First-principles data

With r²SCAN+rVV10, we obtain for initially bare rutile SnO2(110), after replacing 0.8 O per nm² by 2 Br each (1.29 nm² cell) (remark: from a provisional projection; sensitive to the slab's thickness) a mean Br-Sn ICOHP for added Br bonded to 2 Sn of -3.42 eV and an ICOBI_avg (Br–Sn) for added Br with 2 Br–Sn bonds of 0.49.